Calculated properties

transition-state theory on RPBE with PBEsol's prefactor run on single Ag adatom at an A step (with a square microfacet) of Ru(0001) (remark: the same calculation in r2SCAN+rVV10 missed its lab check on barriers; only a scale, as the barrier is under 3 kT) finished: rate per path of hopping on the terrace (25 °C) = 9.4e+10 s⁻¹, rate per path of hopping on the terrace (100 °C) = 1.5e+11 s⁻¹, rate per path of hopping on the terrace (250 °C) = 2.7e+11 s⁻¹, rate per path of hopping on the terrace (400 °C) = 3.8e+11 s⁻¹
r2SCAN+rVV10 run on SiO2 (amorphous, surface OH: 4.1 nm⁻²), band of the antisymmetric Hf-O stretch of OH bonded to Hf (mixed with the motion of the slab's own bonds; one mode per cell) at the reacting site before the step O-H* + O-Hf(OH)3* → (O)2Hf(OH)2* + H2O (earlier: HfCl4 binds at O-H and loses Cl as HCl, then H2O replaces the grafted group's Cl with OH, releasing HCl (three times)), 1.5 nm² cell (remark: such values missed their lab check in r2SCAN+rVV10; one small patch, and a learned potential made the glass; less sure, as it couples to atoms that were held) finished: harmonic wavenumber = 701 cm-1, harmonic wavenumber with D in place of H = 672 cm-1
r2SCAN+rVV10 run on a-In2O3, reaction In-O + H2 → In-H + H-O of one molecule with one In-O bond, at one 2.11 Å bond picked for a low transition state, with the attacked In bonded to 5 O, and the leaving O to 4 In at angles of 105°, 109° and 121° to the bond, before the molecule comes (remark: a learned potential made the glass) finished: Bader charge of the attacked In = 1.88 e, Bader charge of the leaving O = -1.28 e
ωB97M-V//ωB97X-D3(BJ) run on gas-phase dissociation Ti(NHMe)(NMe2)3⁺ → Ti(NHMe)(NMe2)2⁺ + NMe2 (remark: not checked against measurements) finished: dissociation energy at 0 K = 2.23 eV
HSE06 (partly with r2SCAN force constants) + T-matrix run on cubic BAs (F-43m), Cr on B's site, charge +1, 2 unpaired electrons (remark: not checked against measurements; leaves out scattering by the defect's spin or reorientation; from a small supercell, whose images affect the defect strongly) finished: lowest resonant phonon-scattering frequency (sharp or broad, from the scattering phase shifts) = 2.7 THz
r²SCAN run on diamond (C), substitutional Na dopant (NaC), net spin 2 μB at charge -1 and 1 μB at charge -2 (remark: the spin is unsure; such values missed their lab check) finished: relaxation energy (charge -1, from the geometry of charge -2) = 0.04 eV, Huang Rhys factor (charge -1, from the geometry of charge -2) = 1.2, effective phonon energy (charge -1, along the -1/-2 configuration coordinate) = 38 meV, relaxation energy (charge -2, from the geometry of charge -1) = 0.05 eV, Huang Rhys factor (charge -2, from the geometry of charge -1) = 1.3, effective phonon energy (charge -2, along the -1/-2 configuration coordinate) = 36 meV
transition-state theory on r2SCAN on r2SCAN+rVV10 geometries run on a-Sc2O3, one triplet O2 molecule (remark: not checked against measurements; a learned potential made the glass; the search can miss sites where the gas takes an electron or reacts; for the intact gas, which may also react with the glass; may be too low, as a cell with no path isn't counted; uncertain by an order of magnitude or more; a real film may be far more permeable; in some cells what the saddle joins is unconfirmed, or the gas is partly an ion, which semilocal DFT favours, or some of the gas's spin passes to the glass, or a lower path may be missing, or the top is approximate, as no saddle converged, or one of the path's saddles is unconfirmed, so the barrier may be too low) finished: log10 of the permeability in mol/(m s Pa) (dilute gas, 25 °C, median over 4 cells) = -86.9, log10 of the permeability in mol/(m s Pa) (dilute gas, 200 °C, median over 4 cells) = -60.7, log10 of the permeability in mol/(m s Pa) (dilute gas, 400 °C, median over 4 cells) = -47.4
a mean-field microkinetic model on r2SCAN+rVV10//rev-vdW-DF2 (worse than guessing on published processes) run on thermal ALD of TiN on N/Ti-terminated TiN(100) from Ti(N(CH3)2)2Cl2, then (CH3)3CNH2, doses: 10 Pa for 2 s then 100 Pa for 10 s, with 5 s purges (remark: this model missed its lab check; the model lacks some of a nitride's states, so a lack of growth may be false; growth from the precursor alone may be false; the model has no sink for the precursor's carbon, so any that stays limits growth; no growth of TiN; that may be false, as this functional puts deposition too far uphill) finished: net N growth per cycle (100 °C) = 0.00 atoms/nm², net Ti growth per cycle (100 °C) = 0.00 atoms/nm², net N growth per cycle (200 °C) = 0.00 atoms/nm², net Ti growth per cycle (200 °C) = 0.00 atoms/nm²
r²SCAN run on amorphous In-Ga-Zn-O (In:Ga:Zn = 1:3:6), O atom (bonded to 2 Ga and 2 Zn; 3.00 Å from the defect) at an O vacancy holding one H (charge -1; as H on metal; the missing O was bonded to 1 In, 1 Ga and 2 Zn; nearest metals Zn at 1.9 Å, Zn at 2.0 Å, Ga at 2.0 Å, In at 2.2 Å and Zn at 2.8 Å) (remark: not checked against measurements; a learned potential made the glass; it may ionize in a larger cell; metals trap two of the electrons, and in HSE06 such forms are almost never as stable as charge +1; without the cell's charged background, about 0.2 eV higher per unit of positive charge; with the core hole its sign may differ) finished: initial-state O 1s binding-energy shift (relative to its element's mean in the defect-free film) = 0.42 eV, initial-state O 1s binding-energy shift (relative to the same atom without the defect) = -0.06 eV
r²SCAN run on As at the Σ11 (332)[1-10] symmetric tilt grain boundary in bcc Mo, substituting for Mo 2.5 Å from the boundary plane, one solute atom per 0.93 nm² (remark: this method missed its lab check) finished: segregation energy from a substitutional site in bulk Mo (negative if bound) = -0.41 eV
r2SCAN-D4//ωB97X-D3(BJ) run on the gas-phase oxidative addition CuCp + CH4 → CuH(CH3)Cp (remark: the same calculation in ωB97M-V missed its lab check on transition metals' reaction enthalpies; a species has a lower, rearranged form; a species is a high-lying triplet, not what would really form) finished: reaction enthalpy at 298 K = 161.1 kJ/mol
r2SCAN+rVV10 run on Ta/Ir(100) (single adatom) finished: distance to the nearest Ir atom (at its lowest site) = 2.49 Å, height above the clean surface's outermost atom (at its lowest site) = 1.65 Å, Bader charge (at its lowest site) = 1.31 e, magnitude of its Hirshfeld spin moment (at its lowest site) = 0.00 μB
PBE0-D3(BJ)/SMD//B3LYP-D4 run on Si-Si back-bond oxidation of edge Si(OH)F-Si on an H-saturated Si10 cluster mimicking a (100) silicon face, by H2O2 and F⁻ in water, 3 further explicit waters, etchant at 1 mol/L, its parts already together, multistep oxidation (remark: this method missed its lab check; the change with temperature is unreliable) finished: log10 of the Eyring rate per bond in s⁻¹ (80 °C, 1 mol/L of preassociated etchant) = 5.6
PBEsol ΔSCF on r2SCAN+rVV10 geometries run on bare Cu2O(111), surface Cu atom (bonded to O, and to Cl of the adsorbate; 0.6 Å below the adsorbate-free surface's top heavy atom) beside reacted SiHCl3 (split into Cl2HSi (on Cu and O) and Cl (on Cu)), coverage 0.81 per nm² (remark: its lab check passed, but had no case like this; another termination may be more stable; the surface is metastable, as it has a lower form; includes a rearrangement of the slab; its calibration, in a metal, may not carry over; other products may be lower; less sure for a transition metal in a compound) finished: core-level Cu 2p3/2 binding energy (from the vacuum level of the adsorbate-free surface, calibrated to one measured line) = 937.74 eV
HSE run on Zn vacancy with added H near the interface of amorphous Al2O3 on ZnO(11-20), 2.3 Å into the ZnO from interface 1 (remark: one site in one model; not checked against measurements) finished: passivation reaction energy (negative if exothermic) exchanging atoms with H2 molecules (Fermi level at mid-gap of ZnO) = -2.92 eV
HSE run on Ga_As defect near the HfO2-on-GaAs(110) interface, 5.2 Å into the GaAs from interface 1, the upper (110) face of GaAs against HfO2, at a site bonded to 4 Ga (remark: one site in one model) finished: net spin moment (charge state +1) = 1 μB, length of the Ga atom's shortest bond, to Ga (charge state +1) = 2.400 Å, intrinsic atomic orbital (IAO) charge of the Ga atom (charge state +1) = 0.03 e, largest Hirshfeld spin of one atom, on Ga (charge state +1) = 0.24 μB
HSE run on wurtzite GaN (P63mc), Fe on Ga's site next to In on Ga's site, charge 0, spin 5/2, about Cs symmetry, nucleus: Ga with 4 N at 1.94 to 1.95 Å, 3.24 Å from the atom with the most spin, mean of 2 alike (remark: the isotropic part lacks core polarization) finished: isotropic ⁶⁹Ga hyperfine coupling a = 6.21 MHz, axial ⁶⁹Ga hyperfine coupling b (A∥ = a + 2b) = 0.91 MHz
PBEsol on HSE06 geometries run on corundum (Al2O3), La at the Al position next to a vacant O site (LaAl–VO), charge -1, spin 1/2, about C1 symmetry, nucleus: O with 4 Al at 1.85 to 2.08 Å, 2.95 Å from the atom with the most spin finished: isotropic ¹⁷O hyperfine coupling a = -27.2 MHz, axial ¹⁷O hyperfine coupling b (A∥ = a + 2b) = -3.47 MHz, quadrupole coupling eQVzz/h of ¹⁷O = 1.78 MHz, net spin on the atom (in its Voronoi cell) = 0.033 electrons
r2SCAN+rVV10//rev-vdW-DF2 run on reaction Rh(acac)(cod)* → Rh(cyclo[CH2CH2CHCHCH2CHCHCH])(acac)* + H* on Rh(211) precovered with 11.2 B per nm², 1.78 nm² cell, acac: acetylacetonate, cod: 1,5-cyclooctadiene (remark: the same calculation in rev-vdW-DF2 missed its lab check on clean surfaces' barriers; the barrier may be far too high, as the path may not begin at the reactant's lowest pose; the slab's lower magnetic state isn't used) finished: energy of the transition state relative to the gas-phase reactant = -2.66 eV
GGA-PBEsol run on single Pt adatom at an A step (with a square microfacet) of Hf(0001) finished: energy at the step's foot relative to the terrace = -0.564 eV
r2SCAN-D4/SMD//B3LYP-D4 with no outer waters run on aqueous conversion of [Bi(C2H3N3)2(H2O)6]³⁺ (square antiprismatic, singlet, ligand bound by 2 ring N, protonated at ring N ×2) to [Bi(C2H3N3)2(H2O)7]³⁺ (capped square antiprismatic, singlet, ligand bound by 2 ring N, protonated at ring N ×2), balanced by liquid water; ligand, in any protonation state: 1,2,4-triazole (remark: not checked against measurements) finished: standard Gibbs energy change at 25 °C = 5.9 kJ/mol
transition-state theory on PBEsol run on a single Al adatom at an A step (with a square microfacet), with Ti in every second site of its edge, of Al(111) (remark: the same calculation in r2SCAN+rVV10 missed its lab check on barriers; probably depends on the cell's size; the added element's arrangement is assumed) finished: rate per path of descending the step by a hop (25 °C) = 14000 s⁻¹, rate per path of descending the step by a hop (100 °C) = 740000 s⁻¹, rate per path of descending the step by a hop (250 °C) = 6.8e+07 s⁻¹, rate per path of descending the step by a hop (400 °C) = 8.3e+08 s⁻¹
r2SCAN + T-matrix and Boltzmann transport run on 4H-SiC (P63mc), La on C's site, 4H polytype, hexagonal (h) C site, charge +2, 1 unpaired electron, La relaxed off the site, no free-carrier scattering, averaged over directions (remark: this method missed its lab check on dopants that give free carriers; the defect's scattering is probably a little low; leaves out scattering by the defect's spin or reorientation) finished: threshold defect concentration (lowering the lattice thermal conductivity at 300 K by 10%) = 1.2e+18 cm⁻³, threshold defect concentration (lowering the lattice thermal conductivity at 300 K by 50%) = 2.4e+19 cm⁻³
r2SCAN on HSE06 geometries run on HfZrO4 (Pc), Al on Hf's site next to W on Hf's site, polar orthorhombic phase, Hf and Zr in alternate (001) planes, charge -2, spin 3/2, about C1 symmetry, nucleus: O with 2 Zr at 2.01 to 2.14 Å and 1 W at 2.07 Å, 2.07 Å from the atom with the most spin (remark: the sign means little, as η is near 1) finished: quadrupole coupling eQVzz/h of ¹⁷O = -2.07 MHz
GGA-PBEsol run on hydroxylated (-111) face of monoclinic-phase ZrO2 with bridge-bonded OH at an areal density of 4.5 nm⁻², band of the antisymmetric Si-C stretch of CH3 bonded to Si (mixed with the rock of CH3 bonded to Si; 2 modes per cell) at the reacting site after the step O-H* + SiMe3(NMe2) → O-SiMe3* + HNMe2, 1.3 nm² cell (remark: not checked against measurements; the product may have lower forms; rough, from few k-points) finished: infrared intensity (per cell, summed over both in-plane directions) = 5.7 km/mol
HSE06 on r2SCAN geometries run on amorphous InGaZnO4 of low density (4.75 g/cm³), O atom (neighbours In at 2.05 Å (which has 4 O), In at 2.10 Å (5 O), In at 2.14 Å (3 O); 2.82 Å from the defect) at an O vacancy holding one H (charge 0; as H on metal; the missing O was bonded to 2 In and 1 Ga; nearest metals Ga at 1.8 Å, In at 2.3 Å, Zn at 2.9 Å, In at 3.0 Å and Ga at 3.1 Å) (remark: a learned potential made the glass; this form is never the stable one in HSE06) finished: net s spin on the atom (in its PAW sphere) = 0.013 electrons, net p spin on the atom (in its PAW sphere) = 0.067 electrons
HISS run on chlorine substituting for oxygen in amorphous gallium zinc oxide with Ga:Zn = 2:1, mean over sites (remark: a learned potential made the glass; not checked against measurements) finished: reaction energy of filling the O vacancy (negative if favourable) (from ½Cl2, charge 0 when empty and +1 when filled, Fermi level at the conduction band minimum) = -1.36 eV, reaction energy of filling the O vacancy (negative if favourable) (from ½Cl2, charge +2 when empty and +1 when filled, Fermi level at the conduction band minimum) = -3.01 eV
PBE0-D3(BJ)//ωB97X-D3(BJ) run on the gas-phase ligand exchange Rh(EtCp)(cod) + AlCl3 → Rh(cod)Cl + Al(EtCp)Cl2, cod: 1,5-cyclooctadiene (remark: not checked against measurements) finished: reaction enthalpy at 298 K = 117.7 kJ/mol
HISS run on interstitial oxygen near the interface between amorphous HfO2 and the underlying amorphous Al2O3, 1.5 Å into the amorphous Al2O3 from interface 1, bonded to 2 O at charge +2, bonded to 2 Al + 1 Hf at charge -2, Fermi level at the VBM of amorphous HfO2, against O2 molecules (remark: one site in one model; not converged with the cell's size; not checked against measurements) finished: formation energy (charge -1) = 3.68 eV, formation energy (charge -2) = 5.30 eV
RPBE//r2SCAN+rVV10 run on initially bare Si(100), with buckled dimers (p(2×2)), after adsorbing 0.8 S per nm², reaction H2S(g) → S(surface) + H2(g), 1.18 nm² cell (remark: r2SCAN+rVV10 missed its lab check on metals) finished: mean reaction energy (from zero up to this coverage) = -1.28 eV
DD-PBE0 on HSE06 geometries run on baddeleyite-type HfO2, C at the O position next to Mg at the Hf position (CO–MgHf), charge +1, spin 1/2, on the O site with 3 Hf at a mean 2.08 Å, about C1 symmetry finished: net spin on all the C atoms = 0.59 electrons, net spin on all the Hf atoms = 0.06 electrons, net spin on all the Mg atoms = 0.05 electrons, net spin on all the O atoms = 0.29 electrons
r2SCAN+rVV10 run on Be/Si co-substituted wurtzite GaN with cation-site fractions of 12.5% Be and 12.5% Si, stress-free, one quasi-random Ga36Be6Si6N48 cell, lowest unconstrained path found for polarization reversal in 48 formula units finished: volume per cation site (at the transition state) = 21.65 Å³, c/a ratio (at the transition state) = 1.648, calculated band gap (at the transition state) = 2.47 eV